formula; space group; system; method; remark; result
La2PtSe; R-3m; -; r²SCAN; -; "300 K lattice-scattering resistivity in the basal plane 48.93 μΩ·cm; phonon-limited electrical resistivity ρc at room temperature 132.2 μΩ·cm; dimensionless electron–phonon coupling λel-ph 0.274; electron mean free path at room temperature 6.301 nm"
cesium mercury lead selenide Cs2HgPbSe4; I-4; -; SOGGA11; without LO-TO splitting; ω_max(Γ) 170 1/cm
BaPdAg2; R-3m; -; GGA-PBEsol; -; frequency of the lowest Γ-point optical mode (negative values denote imaginary frequencies) 45.80 1/cm
CdInAsS; R3m; uniaxially strained by -0.75% along [0001]; GGA-PBEsol; -; "ΔE vs. the undeformed cell 0.495 meV atom⁻¹; uniaxial stress (tension positive) -0.587 GPa"
intermetallic ScAgCuGa; F-43m; -; r2SCAN+rVV10; -; "density of electronic states g(E) within roughly 0.2 eV on either side of the Fermi level 0.330 states/eV per atom; Fermi velocity averaged over the Fermi surface 6.398 10⁵ m/s"
intermetallic RuAl; P4_2/mmc; -; r²SCAN; -; density of electronic states g(E) within roughly 0.2 eV on either side of the Fermi level 1.021 states/eV per atom
SrHfO3; Cmcm; +3% biaxial strain in the (001) plane; r²SCAN; -; volume 14.1 Å³ per atom
TeO3; R-3c; biaxial ε∥ = -1.2%, (0001) plane; r²SCAN; -; strain component in the direction normal to (0001) 0.766 %
intermetallic Hf3Zn2CdGa6; C2/m; -; r2SCAN+D3(BJ)-ATM; -; enthalpy of formation -0.38 eV/atom
rubidium silver chloride RbAg2Cl3; Immm; -; GGA-PBEsol; -; computed minimum direct band gap 2.045 eV
ordered Mg0.5Zn0.5S; R3m; -; N12; -; computed bandgap energy 2.88 eV
Al2NP; R3m; -; HSE; -; volume 14.9 Å³ per atom
lithium gallium sulfide LiGaS2; I-42d; -; rev-vdW-DF2; -; "directionally averaged hole effective mass (harmonic mean) 0.585 m_0; modulus of rigidity (Hill average) 21.50 GPa; Young's modulus (Voigt–Reuss–Hill average) 55.64 GPa; elastic stiffness c11 62.64 GPa; elastic stiffness c12 29.57 GPa"
intermetallic Ta2V2WMn; P4mm; -; PET-OMat-S (machine-learned potential); -; frequency of the lowest Γ-point optical mode (negative values denote imaginary frequencies) 63.90 1/cm
Mg3BN3; P63/m; at 3 GPa; GGA-PBEsol; -; computed bandgap energy 2.14 eV
Ga2NAs; R3m; under 6 GPa pressure; GGA-PBEsol; -; "300 K lattice-scattering resistivity in the basal plane 38.36 μΩ·cm; phonon-limited electrical resistivity ρc at room temperature 79.91 μΩ·cm; dimensionless electron–phonon coupling λel-ph 0.289; electron mean free path at room temperature 10.64 nm"